Computed values

| crystal | symmetry | system | experimental value | theory | remark | result |
|---|---|---|---|---|---|---|
| Ta2CrRu | Fm-3m | neutral Ru-on-Ta antisite, 32-atom cell | - | PBEsol | - | electronic density of states near the Fermi level (within about 0.4 eV) 0.610 states/eV per atom |
| MgCd4HgTe6 | Cm | Cl substituting for Te (site 1 of 6), 1 in 18 | - | LDA | doubtful: it includes the strain energy of another functional's geometry | energy of substitution 0.2 eV |
| tetragonal calcium tungstate | - | - | bulk modulus = 77.28 GPa (tetragonal, 295 K, Hill average of measured adiabatic single-crystal elastic constants) | MACE-MPA-0 (machine-learned potential) | - | bulk modulus K 69 GPa |
| orthorhombic Pd₃Cs₂S₄(110) | Fmmm | film thickness 10.8 Å | - | HISS | doubtful: the run may have ended in a false, metastable or unconverged electronic or spin state | WF 4.3 eV |
| Ag3CuIn8 | P422 | neutral In vacancy, 24-atom cell | - | BEEF-vdW | - | electronic density of states near the Fermi level (within about 0.4 eV) 0.412 states/eV per atom |
| monoclinic Co₂Ir₃W(110) | C2/m | film thickness 10.1 Å | - | r²SCAN | - | WF 4.7 eV |
| tetragonal ZnFr₂F₅ | P4/mmm | neutral F monovacancy (6-fold site), 32-atom supercell | - | r²SCAN | - | electronic density of states near the Fermi level (within about 0.4 eV) 0.500 states/eV per atom |
| tetragonal InRu₃Sc₄ | P4/mmm | neutral Ru monovacancy (site 2 of 3), 32-atom supercell | - | r²SCAN | - | electronic density of states near the Fermi level (within about 0.4 eV) 0.468 states/eV per atom |
| hexagonal KHBr₂(112̄0) | P6₃/mmc | film thickness 12.8 Å | - | PBEsol | - | E_vac − E_CBM 1.9 eV |
| tetragonal GaIn₂P₂As | I4̄m2 | neutral In monovacancy, 30-atom supercell | - | r²SCAN | - | mean radial displacement of the defect's first coordination shell (positive outward) -0.396 Å; maximum host-atom displacement 0.677 Å |
| orthorhombic Ga₇CdMg | Imm2 | - | - | r²SCAN | - | electronic density of states near the Fermi level (within about 0.4 eV) 0.341 states/eV per atom; Γ-point frequency of the computational cell's topmost phonon branch 214.2 1/cm; energy of mixing ΔE_mix (reference states: MgCd₈ and MgGa₈, both in space group I4/mmm) 10.42 meV atom⁻¹ |
| trigonal CdPb₂SeTe₂ | P3m1 | P dopant on a Te site (next to 6 Pb), site fraction 1/8 | - | HSE06 | - | computed widest gap in the density of states around E_F 0.511 eV; computed highest occupied to lowest unoccupied eigenvalue gap 0.000 eV |
| cubic TcCa₂LiH₆ | Fm3̄m | - | - | HSE06 | - | lattice parameter along the a axis 7.291 Å |
| TlLaI | - | sheet | - | HSE06 | - | computed widest gap in the density of states around E_F 0.705 eV; computed highest occupied to lowest unoccupied eigenvalue gap 0.705 eV |
| hexagonal Ni₂La₂AsP(112̄0) | P6̄m2 | film thickness 4.1 Å | - | r²SCAN | - | ionisation energy 3.3 eV |
| RuCo6 | R-3 | (10-11) surface, 8.3 Å film | - | r²SCAN+rVV10 | - | WF 4.5 eV |